DFT results

Task: estimate the PBEsol result for a (110) slab of TiGeSi (F222) (t_film = 8.5 Å).
Answer: near-Fermi-level density of states (DOS, window half-width ≈ 0.2 eV) 0.582 states/eV per atom

Task: estimate the PBEsol result for the (001) surface of CrSi (P213) (9.1 Å film) (remark: doubtful).
Answer: near-Fermi-level density of states (DOS, window half-width ≈ 0.2 eV) 0.995 states/eV per atom

Task: estimate the LDA result for MnCo2Ni (Pmm2).
Answer: near-Fermi-level density of states (DOS, window half-width ≈ 0.2 eV) 1.665 states/eV per atom, avg. Fermi velocity vF 1.649 10⁵ m/s, spin polarisation near the Fermi level 16.32 % and largest atomic spin magnetic moment 1.686 Bohr magnetons

Q: What does PBE+D3(BJ) give for a two-dimensional crystal of Fe2AsI (P4mm) (2 layers thick)?
A: The near-Fermi-level density of states (DOS, window half-width ≈ 0.2 eV) is 0.598 states/eV per atom, the spin polarisation near the Fermi level is 6.60 % and the largest atomic spin magnetic moment is 2.418 Bohr magnetons.

Task: estimate the LDA result for a (110)-oriented film of ScTaGaAl (thickness ≈ 7 Å, indices referred to the ordered cell, In substituted for the outermost Al).
Answer: near-Fermi-level density of states (DOS, window half-width ≈ 0.2 eV) 0.910 states/eV per atom

Q: What does PW91 give for a two-dimensional crystal of TiSnS2Se2 (P2/m) (2 layers thick)?
A: The near-Fermi-level density of states (DOS, window half-width ≈ 0.2 eV) is 0.235 states/eV per atom.

Q: What does PBE give for a (001)-oriented film of nickel monogermanide (NiGe) (about 9 Å thick, with aluminum in place of the outermost germanium) (remark: doubtful)?
A: The near-Fermi-level density of states (DOS, window half-width ≈ 0.2 eV) is 0.410 states/eV per atom.

Q: What does PBE give for a (110)-oriented film of manganese monoxide (MnO) (≈9-Å-thick layer) (remark: not the ground state)?
A: The near-Fermi-level density of states (DOS, window half-width ≈ 0.2 eV) is 0.573 states/eV per atom, the spin polarisation near the Fermi level is 19.29 % and the largest atomic spin magnetic moment is 4.357 Bohr magnetons.